- Co3IrGeSi3 in R3, rhombohedral: DFT (PBE) (remark: doubtful) elastic constant C44 87.55 GPa, Poisson's ratio (Hill average) 0.315, longitudinal speed of sound in a polycrystal 5.990 km/s, transverse speed of sound in a polycrystal 3.112 km/s, elastic Debye temperature 453.1 K